First-principles data

compound; symmetry; theory; VB1–VB2 splitting [eV]
C6H12N2O8S2; P-1; r2SCAN+rVV10; 0.12
HoInSnCl6; P312; r2SCAN+rVV10; 0.92
C3H10N2TeZn; Pbcm; r2SCAN+rVV10; 0.00
InGaBr4; P2/c; r2SCAN+rVV10; 0.04
Be3N2; P63/mmc; DFT (r2SCAN); 0.00
C5H11N; P21/c; r2SCAN+rVV10; 0.00
Cs3K2NpO6; C2/m; DFT (r2SCAN); 0.00
Cu2(CH4N2S)(CN)2; P21; DFT (r2SCAN); 0.00
Na3Sr3GaP4; P63mc; r2SCAN+rVV10; 0.14
CsSrGaF6; P312; DFT (r2SCAN); 0.04
C14H8Br2F2O2; P21/c; r2SCAN+rVV10; 0.00
BiAuOSe; P21; DFT (r2SCAN); 0.00
KGeNbO5; C2/c; DFT (r2SCAN); 0.04
Rb2UOS3; Immm; r2SCAN+rVV10; 0.51
Ba5TeS4; C2/m; r2SCAN+rVV10; 0.18
Bi3GaSe6; Cmc21; r2SCAN+rVV10; 0.05
Sr6N3H2I; P-3m1; DFT (r2SCAN); 0.00
KLa2GaO5; I4/mcm; DFT (r2SCAN); 0.06
TlTbW2O8; C2/c; DFT (r2SCAN); 0.09
TlPaBr6; R-3; r2SCAN+rVV10; 0.38
C12H20BPSi; P21; r2SCAN+rVV10; 0.05
Pb2(CN2)Cl2; C2/m; DFT (r2SCAN); 0.77
KF·4H2O; P21/c; r2SCAN+rVV10; 0.00
GaF3; Cmcm; DFT (r2SCAN); 0.01